At the SevenNet-0 (machine-learned potential) level, TaAu3Al2 in P4/mmm, #123 shows an elastic stiffness c44 of 3.21 GPa, a Poisson's ratio νH in the Hill approximation of 0.474, a vL (polycrystal) of 3.264 km s⁻¹, a transverse elastic wave velocity in the polycrystal of 0.721 km s⁻¹ and an elastic-constant Debye temperature TD of 94.99 K.
At the LDA level, BaSrHgSb2 in Cmc2_1, #36 (remark: doubtful: the gap is so narrow that the bands may be crossed or inverted) shows a computed E_gap of 0.06 eV.
According to LDA, beta-diniobium carbide in P-31m, #162 has a computed E_gap of 0.00 eV. When NbC0.5 (alloy, orthorhombic) is measured, the band gap is 0 eV (a metal, no gap).
According to PBEsol, TaIr2Cu in P4/mmm, #123 has an elastic-constant Debye temperature TD of 366.3 K.
According to CHGNet 0.3.0 (machine-learned potential), aluminum vanadate (AlVO4) in F-43m, #216 (+2% biaxial strain in the (001) plane, other dimensions held) has a strain-induced change in total energy of 8.769 meV/atom and a mean in-plane stress σ∥ (positive = tensile) of 3.146 GPa.
At the SevenNet-0 (machine-learned potential) level, Na2TlInF6 in R3, #146 shows a compression modulus of 29 GPa.
According to r2SCAN, Pb2Ge2STe3 in R3m, #160 (+1.2% biaxial strain in the (0001) plane) has a computed Eg (direct) of 1.061 eV.
At the r2SCAN level, LaAlSe2 in P2_1, #4 shows a computed E_gap of 0.47 eV.
At the HSE06 level, Cu2Ga2Se3S in C2, #5 (at 4 GPa) (remark: doubtful: two programs disagree under PBEsol) shows a distance from sulfur to the furthest atom in its first coordination sphere of 2.285 Å.
According to HSE06, SnSi4C5 in I-4, #82 has a computed E_gap of 2.47 eV.
According to vdW-DF, Mg2Y2ZnAu3 in I4mm, #107 has a V/N of 21.0 Å3/atom.
At the PBEsol level, Al3PAs2 in Cmc2_1, #36 shows a vL (polycrystal) of 6.291 km s⁻¹, a transverse elastic wave velocity in the polycrystal of 3.485 km s⁻¹ and an elastic-constant Debye temperature TD of 412.6 K.
According to PBEsol, Li6InSn in P-6m2, #187 (on the lattice of Mg6InSn) has a ρph(300 K) in the ab plane of 63.90 μΩ cm, a c-axis ρe-ph at 300 K of 45.68 μΩ cm, a λ of 0.907 and an electron mean free path λ (300 K) of 3.327 nm.
At the r2SCAN level, MoPt2Au2 in P-3m1, #164 (+1% uniaxial strain along [1-100]) shows an average DOS within approximately ±0.2 eV of the Fermi level of 0.804 states/eV per atom, a strain-induced change in total energy of 0.650 meV/atom and a uniaxial stress σ (positive in tension) of 1.054 GPa.
According to HSE06, marcasite iron disulfide (at 8 GPa) has a computed E_gap of 2.17 eV.
According to PBEsol, CuAgHgSiTe4 in I-4 has a Voigt–Reuss–Hill shear modulus of 18.28 GPa, an E_VRH of 49.11 GPa, a largest normal-mode wavenumber at the simulation cell's Brillouin-zone center of 340.0 cm^-1, a mixing enthalpy with respect to I-42m Cu2HgSiTe4 and I-42m Ag2HgSiTe4 of -0.460 meV/atom, a Poisson's ratio νH in the Hill approximation of 0.344 and a vL (polycrystal) of 3.423 km s⁻¹.